Calculated properties

OrbMol (a learned potential, on PBE0 structures) predicts that the insertion of CHF into H3Si-PH2 has a binding energy of the pre-reaction complex of 112.24 kJ/mol, an energy of the insertion transition state relative to the free reactants of -78.93 kJ/mol and a ΔEr of -311.80 kJ/mol. PET-MAD (a learned potential) predicts that oxygen on a monolayer of Ir on Os on Re(0001) at -5% strain has an O adsorption energy at 1/4 ML coverage of -2.25 eV, an energy of adsorption of additional oxygen from 1/4 up to 1/2 monolayer coverage of -1.87 eV, an E_ads(O) from 1/2 to 1 ML of -0.106 eV and a perpendicular stretch frequency ν⊥ of O adatoms at 1/4 ML of 536 cm⁻¹. HSE06 (VASP, on a learned potential's structure) gives the B jump along Si⁰–Si³⁺–O at Si(001)/SiO2 with interface roughness (entry 19, d_Si–Si = 2.35 Å, θ_Si–O–Si = 140°) a formation energy referenced to the atom in crystalline Si of 1.92 eV and an energy barrier for the hop of 2.25 eV. PET-MAD (a learned potential) gives oxygen on a monolayer of Ni on Zn on Cu(111) at +3% strain an O adsorption energy at 1/4 ML coverage of -3.77 eV, an energy of adsorption of additional oxygen from 1/4 up to 1/2 monolayer coverage of -2.93 eV, an E_ads(O) from 1/2 to 1 ML of -1.34 eV and a perpendicular stretch frequency ν⊥ of O adatoms at 1/4 ML of 489 cm⁻¹. HSE06 (our DFT code) gives oxygen on a monolayer of V on W(110) an O adsorption energy at 1/4 ML coverage of -5.90 eV, an energy of adsorption of additional oxygen from 1/4 up to 1/2 monolayer coverage of -4.86 eV, an E_ads(O) from 1/2 to 1 ML of -3.92 eV and a change in work function at a coverage of 1/4 monolayer of -0.18 eV. PET-MAD (a learned potential, grain ang: 16, relaxed ang: 12) predicts that a Σ5(210) grain boundary in Cu with O in hole 1 and O in hole 2, in a 2-fold cell has an E_seg per defect of -0.999 eV, a GB energy of -0.14 J/m2 and an excess volume ΔV/A of 0.835 Å. HSE06 (CP2K, on relaxed structures, arrangements: 3) gives an atomic jump of silicon along Si(III)–O–Si(IV) at the interface of Si(001) with SiO2 (model B, crossing 1, Si–O–Si angle of 123°, strain of +3.0%) a formation energy referenced to the atom in crystalline Si of 2.73 eV and a final-state energy relative to the initial state of the hop of 0.315 eV. PET-MAD (a learned potential) gives a (10-11) grain boundary in Ru with F for its roomy atom an E_seg per defect of -1.31 eV and an excess volume ΔV/A of 1.05 Å. PET-MAD (a learned potential, unrelaxed) gives Sb for Si in plane 4 (site 1, with 1 Ge and 3 Si as neighbours) at a contact of amorphous Ti0.50(Si,Ge)0.50 on Si0.5Ge0.5, wide sample 6 a segregation energy ΔE_seg vs. bulk of -0.0215 eV. a tunnelling model on HSE06 + SOC predicts that S substituting for Si in plane 3 (site 2, 4 Si neighbors) at the a-Ti0.50Si0.50/Si interface, sample 21 has a log10(contact resistivity in ohm-cm²) of -9.40. r2SCAN (VASP, on a learned potential's structure, coarse mesh) predicts that the Cu Σ11(113) GB in a 5× cell co-doped with C (interstitial site 1 plus loose substitutional site) and S (tight substitutional site) has an E_seg per defect of -0.813 eV and a GB energy of -0.383 J/m2. LDA (SIESTA, on a learned potential's structure, single-ζ) gives a Σ27(115) grain boundary in Ir with P at interstitial site 1 and H at interstitial site 3 a specific grain boundary resistance of 0.6003 fΩ m². r2SCAN (VASP, relaxed) gives Se substituting for Si in plane 2 (site 1, 4 Si neighbors) at the a-Ti0.33Si0.67/Si interface, sample 2 a segregation energy ΔE_seg vs. bulk of -1.59 eV, a ΦBn shift of -0.549 eV and a change in volume relative to the undoped structure of 4.12 Å³. PET-MAD (a learned potential) gives a (10-15) GB in Ru with interstitial C at site 3 and with O and S substituting for Ru at the expanded and compressed sites, respectively an E_seg per defect of -1.21 eV, a GB energy of -0.0714 J/m2 and an excess volume ΔV/A of 1.07 Å. r2SCAN (VASP, relaxed, spin orbit: False) gives B substituting for Si in plane 3 (site 1, 4 Si neighbors) at the a-Hf0.50Si0.50/Si interface, sample 2 a segregation energy ΔE_seg vs. bulk of -0.915 eV, a ΦBn shift of 0.0686 eV and a change in volume relative to the undoped structure of -8.92 Å³. r2SCAN (VASP, relaxed) predicts that the Se impurity occupying Si site 1 in atomic plane 1 of an amorphous Ti0.50(Si,Ge)0.50 contact to Si0.5Ge0.5 (sample 21, neighbouring atoms: 1 Ti, 3 Ge and 1 Si) has a segregation energy ΔE_seg vs. bulk of -1.91 eV, a ΦBn shift of -0.296 eV and a change in volume relative to the undoped structure of 10.6 Å³. LDA (CP2K, on a learned potential's structure) gives a Σ3 twist (110) grain boundary in W with F in hole 1 and P for its roomy atom a specific grain boundary resistance of 2.257 fΩ m². LDA (SIESTA, on a learned potential's structure, single-ζ) gives a Σ3 twist (110) grain boundary in Mo with S for its roomy atom and C for its tight atom a specific grain boundary resistance of 1.036 fΩ m². HSE06 + SOC predicts that Ga substituting for Ge in the amorphous Ti0.50(Si,Ge)0.50 contact film on Si0.5Ge0.5 (site 15 with 6 Ti, 1 Ge and 1 Si neighbors, wide sample 3) has a segregation energy ΔE_seg vs. bulk of -0.415 eV and a ΦBn shift of 0.0175 eV. PET-MAD (a learned potential, unrelaxed) predicts that As for Si in the film (site 14, with 5 Ti and 2 Si as neighbours) at a contact of amorphous Ti0.50Si0.50 on Si, wide sample 6 has a segregation energy ΔE_seg vs. bulk of -0.444 eV. PET-MAD (a learned potential) predicts that a Σ17(410) grain boundary in Ir with Cl at both interstitial site 1 and the loose substitutional site has an E_seg per defect of -1.97 eV and an excess volume ΔV/A of 1.66 Å. PET-MAD (a learned potential) predicts that the P jump from Si³⁺ to Si⁴⁺ via bridging O in thick SiO2/Si(001) interface model D at a strain of -3.0% (across bridge 18, ∠Si–O–Si = 146°) has a formation energy referenced to the atom in crystalline Si of 4.54 eV and a final-state energy relative to the initial state of the hop of -0.0814 eV. PET-MAD (a learned potential) gives oxygen on a monolayer of Al on Pd(111) an O adsorption energy at 1/4 ML coverage of -5.23 eV, an energy of adsorption of additional oxygen from 1/4 up to 1/2 monolayer coverage of -5.86 eV, an E_ads(O) from 1/2 to 1 ML of -6.40 eV and a perpendicular stretch frequency ν⊥ of O adatoms at 1/4 ML of 450 cm⁻¹. PET-MAD (a learned potential) predicts that a (10-13) grain boundary in Ru with S for its roomy atom and O for its tight atom, in a 2-fold cell has an E_seg per defect of 0.0210 eV and an excess volume ΔV/A of 0.778 Å. HSE06 + SOC gives the Si/amorphous Ti0.50Si0.50 interface (sample 7) with Al in place of Si at site 2 of layer 2 (neighboring atoms: 1 Ti and 4 Si) a segregation energy ΔE_seg vs. bulk of -1.06 eV and a ΦBn shift of 0.241 eV. HSE06 predicts that O migration along O–Si⁴⁺–O in amorphous SiO2 (model E, site 1, ∠Si–O–Si = 112° and 160°) has a formation energy referenced to the atom in crystalline Si of 4.86 eV, a final-state energy relative to the initial state of the hop of -0.259 eV and an energy barrier for the hop of 2.46 eV. PET-MAD (a learned potential) predicts that the boron atom moving along Si(III)-C-O, where carbon takes the place of one Si(III), in SiO2 glass with a single oxygen vacancy (entry no. 6, Si-Si bond length of 2.32 Å and Si-O-Si bond angle of 155 degrees) under an applied strain of -1.0% has a final-state energy relative to the initial state of the hop of -0.00897 eV and an energy barrier for the hop of 1.34 eV. CCSD(T) at the basis limit predicts that the insertion of Al(OH) into the H3Si–SiH2Cl bond has an energy of the insertion transition state relative to the free reactants of 98.55 kJ/mol, a ΔEr of -65.67 kJ/mol and a singlet-to-triplet excitation energy of the inserting species of 295.92 kJ/mol. r2SCAN (VASP, relaxed, force limit: 0.015, k points: 4, spin orbit: False) predicts that Sb substituting for Si in plane 4 (site 1, 4 Si neighbors) at the a-Pt0.50Si0.50/Si interface, sample 1 has a segregation energy ΔE_seg vs. bulk of -0.602 eV, a ΦBn shift of -1.06 eV and a change in volume relative to the undoped structure of 7.10 Å³. PET-MAD (a learned potential) predicts that a (11-24) grain boundary in Ru, second form, with its roomy atom taken out has an E_seg per defect of -0.181 eV, a GB energy of 2.83 J/m2 and an excess volume ΔV/A of 0.599 Å. the mean of r2SCAN and BEEF-vdW gives oxygen adsorbed on a single atomic layer of platinum over silver on palladium (111) an O adsorption energy at 1/4 ML coverage of -1.02 eV, an energy of adsorption of additional oxygen from 1/4 up to 1/2 monolayer coverage of -0.121 eV, an E_ads(O) from 1/2 to 1 ML of 1.10 eV, a change in work function at a coverage of 1/4 monolayer of -0.17 eV, a perpendicular stretch frequency ν⊥ of O adatoms at 1/4 ML of 459 cm⁻¹ and a layer inversion energy for the two outermost layers under adsorbed oxygen of 0.41 eV/atom. BEEF-vdW (VASP) predicts that O2 on clean V(110) has an activation energy for O2 dissociation of 0.00 eV, a dissociative adsorption energy of O2 of -9.97 eV and a Φ before O2 adsorption of 4.93 eV.